First-principles data

crystal  system  functional  remark  result
amorphous In-Zn-O with In:Zn = 2:1  O atom (bonded to 2 In and 2 Zn; 2.79 Å from the defect) at interstitial H (charge -1; as a hydroxyl; nearest metals Zn at 2.4 Å, In at 2.6 Å, In at 2.7 Å, Zn at 2.8 Å and In at 2.9 Å)  HSE06 on r2SCAN geometries  such values missed their lab check; a learned potential made the glass; it may ionize in a larger cell; metals trap two of the electrons, and in HSE06 such forms are almost never as stable as charge +1; includes a lasting rearrangement of the glass  C_Q(¹⁷O) 3.77 MHz
wurtzite gallium(III) nitride  Li_{Ga}-S_{N} associate, spin state with total moment 2 μB for defect charge +1 and 1 μB for defect charge 0  HISS  from an extrapolated curve; such barriers missed their lab check, and real ones can be far lower  classical barrier for electron capture at charge state +1 (configuration-coordinate diagram) 1.69 eV